In3Al2Sb5 (space group C2) (on the lattice of Ga3Al2Sb5) was studied in r²SCAN, where its average nearest-neighbor distance equals 2.621 Å and its In-site bond length averaged over the 4 nearest neighbours equals 2.728 Å.
A two-dimensional crystal of GaTe (at the lattice parameters of GaSe) was studied in GGA-PBE, where its average nearest-neighbor distance equals 2.540 Å, its thickness d from the bottommost to the topmost atom equals 5.294 Å and its Te-site bond length averaged over the 3 nearest neighbours equals 2.622 Å.
ordered Sn$_{0.5}$Si$_{0.5}$O$_2$ (space group Cmmm) (sheared by +1.5% between the [010] and [100] axes) was studied in GGA-PBEsol, where its average nearest-neighbor distance equals 1.839 Å, its d$_{min}$(Sn–first shell) equals 2.020 Å and its longest Sn bond length in the first coordination shell equals 2.079 Å.
Within GGA-PBE, BiInCuZr (space group P4/nmm) (+2% (001) biaxial strain, out-of-plane dimension fixed) is found to have an average nearest-neighbor distance of 2.926 Å, a d$_{min}$(Bi–first shell) of 2.809 Å and a longest Bi bond length in the first coordination shell of 3.077 Å.